First-principles data

| formula | symmetry | case | expt. | functional | result |
|---|---|---|---|---|---|
| Cr8Ru | I4/mmm | - | - | r2SCAN | density 7.34 g/cm^3; energy relative to competing phases 49 meV/atom; crystal binding energy relative to isolated atoms 3.75 eV per atom; electronic DOS g(EF) 0.26 per eV per atom |
| Bi24TcAs7S48 | P1 | - | - | r2SCAN+rVV10 | density 5.93 g/cm^3; energy relative to competing phases 58 meV/atom; crystal binding energy relative to isolated atoms 3.31 eV per atom |
| ordered Ta0.75Nb0.25VO5 | Pm | - | - | r2SCAN | density 4.18 g/cm^3; energy relative to competing phases 0 meV/atom; crystal binding energy relative to isolated atoms 6.58 eV per atom |
| SnZr3C | Cmcm | - | - | r2SCAN+rVV10 | density 7.12 g/cm^3; energy relative to competing phases -19 meV/atom; crystal binding energy relative to isolated atoms 6.64 eV per atom; electronic DOS g(EF) 0.50 per eV per atom |
| Nb3MgO8 | Cm | - | - | r2SCAN | density 4.48 g/cm^3; energy relative to competing phases 56 meV/atom; crystal binding energy relative to isolated atoms 6.53 eV per atom |
| LaIr | Cmcm | - | - | r2SCAN | density 11.46 g/cm^3; energy relative to competing phases 61 meV/atom; crystal binding energy relative to isolated atoms 6.27 eV per atom; electronic DOS g(EF) 0.20 per eV per atom |
| AlY3O6 | Cmc21 | - | - | r2SCAN | density 4.96 g/cm^3; energy relative to competing phases 15 meV/atom; crystal binding energy relative to isolated atoms 7.04 eV per atom |
| Sc3C | P-3m1 | - | - | r2SCAN+rVV10 | density 3.12 g/cm^3; energy relative to competing phases 29 meV/atom; crystal binding energy relative to isolated atoms 5.50 eV per atom; electronic DOS g(EF) 0.58 per eV per atom |
| Co2Ca3O7 | Cmc21 | - | - | r2SCAN+U | density 4.46 g/cm^3; energy relative to competing phases 83 meV/atom |
| AgGa2AsSe2 | I-4m2 | - | - | r2SCAN+rVV10 | density 5.57 g/cm^3; energy relative to competing phases 24 meV/atom; crystal binding energy relative to isolated atoms 3.42 eV per atom |
| ZrB4 | P4/mbm | non-spin-polarized | - | r2SCAN+rVV10 | density 4.79 g/cm^3; crystal binding energy relative to isolated atoms 6.66 eV per atom; electronic DOS g(EF) 0.198 per eV per atom |
| GaPt2Ca2 | C2/c | - | - | LDA | density 8.98 g/cm^3; energy relative to competing phases -46 meV/atom; electronic DOS g(EF) 0.32 per eV per atom |
| Te3SeO8 | P-1 | - | - | r2SCAN+rVV10 | density 5.60 g/cm^3; energy relative to competing phases -5 meV/atom; crystal binding energy relative to isolated atoms 3.77 eV per atom |
| Tl2Hg7 | P-31m | - | - | r2SCAN+rVV10 | density 12.86 g/cm^3; energy relative to competing phases 7 meV/atom; crystal binding energy relative to isolated atoms 1.13 eV per atom; electronic DOS g(EF) 0.27 per eV per atom |
| BaSc2Te4 | Pnma | - | - | r2SCAN+rVV10 | density 5.49 g/cm^3; energy relative to competing phases -32 meV/atom; crystal binding energy relative to isolated atoms 4.62 eV per atom |
| Sc5Se3 | Pnma | - | - | r2SCAN+rVV10 | density 4.95 g/cm^3; energy relative to competing phases 123 meV/atom; crystal binding energy relative to isolated atoms 4.92 eV per atom; electronic DOS g(EF) 0.65 per eV per atom |
| SnNi2Sc2 | P4/mbm | - | - | BEEF-vdW | density 6.25 g/cm^3; energy relative to competing phases -26 meV/atom; electronic DOS g(EF) 0.75 per eV per atom |
| ordered CdSiAs0.5P1.5 | C2 | - | - | r2SCAN | density 4.26 g/cm^3; energy relative to competing phases 3 meV/atom; crystal binding energy relative to isolated atoms 3.33 eV per atom |
| Zr5Se4 | I4/m | - | - | r2SCAN | density 6.41 g/cm^3; energy relative to competing phases 107 meV/atom; crystal binding energy relative to isolated atoms 5.57 eV per atom; electronic DOS g(EF) 0.64 per eV per atom |
| PdCu7 | Cmmm | - | - | r2SCAN | density 9.60 g/cm^3; energy relative to competing phases 4 meV/atom; crystal binding energy relative to isolated atoms 3.97 eV per atom; electronic DOS g(EF) 0.28 per eV per atom |
| MgAg2SiSe4 | I-42m | - | - | r2SCAN+rVV10 | density 4.89 g/cm^3; energy relative to competing phases 55 meV/atom; crystal binding energy relative to isolated atoms 3.55 eV per atom |
| double perovskite WMgSr2O6 | I4/m | - | - | r2SCAN | density 6.44 g/cm^3; energy relative to competing phases -48 meV/atom; crystal binding energy relative to isolated atoms 6.05 eV per atom |
| Ga2Cu2Mn4N | P4/mmm | - | - | r2SCAN | density 7.22 g/cm^3; energy relative to competing phases 38 meV/atom; crystal binding energy relative to isolated atoms 3.73 eV per atom; electronic DOS g(EF) 0.37 per eV per atom |
| NiHf5As3 | P63/mcm | - | - | r2SCAN | density 12.39 g/cm^3; energy relative to competing phases 141 meV/atom; crystal binding energy relative to isolated atoms 5.82 eV per atom; electronic DOS g(EF) 0.62 per eV per atom |
| Ir5La8Sr | C2/m | - | - | r2SCAN | density 7.58 g/cm^3; energy relative to competing phases 15 meV/atom; crystal binding energy relative to isolated atoms 5.59 eV per atom; electronic DOS g(EF) 0.75 per eV per atom |
| Ga2ZnGeN4 | I-42m | - | - | r2SCAN | density 6.10 g/cm^3; energy relative to competing phases 6 meV/atom; crystal binding energy relative to isolated atoms 4.26 eV per atom |
| Mg3HgTe4 | P-43m | - | - | r2SCAN+rVV10 | density 4.83 g/cm^3; energy relative to competing phases 10 meV/atom; crystal binding energy relative to isolated atoms 2.81 eV per atom |
| Ga2RuLa | Pnma | - | - | r2SCAN | density 7.92 g/cm^3; energy relative to competing phases -18 meV/atom; crystal binding energy relative to isolated atoms 4.62 eV per atom; electronic DOS g(EF) 0.22 per eV per atom |
| cubic SrTiO3 | Pm-3m | - | density = 5.13 g/cm³ (specific gravity) | r2SCAN+U | density 5.09 g/cm^3; energy relative to competing phases -47 meV/atom |
| Pt5MgAs | P4/mmm | - | - | r2SCAN | density 16.08 g/cm^3; energy relative to competing phases -26 meV/atom; crystal binding energy relative to isolated atoms 5.23 eV per atom; electronic DOS g(EF) 0.38 per eV per atom |
| Na6Si2Se7 | C2/c | - | Na6Si2Se7 (monoclinic): density = 3.24 g/cm³ | r2SCAN+rVV10 | density 3.29 g/cm^3; energy relative to competing phases 1 meV/atom; crystal binding energy relative to isolated atoms 3.44 eV per atom |
| Sc4Te5S | C2/m | - | - | r2SCAN+rVV10 | density 5.11 g/cm^3; energy relative to competing phases 108 meV/atom; crystal binding energy relative to isolated atoms 4.71 eV per atom; electronic DOS g(EF) 0.19 per eV per atom |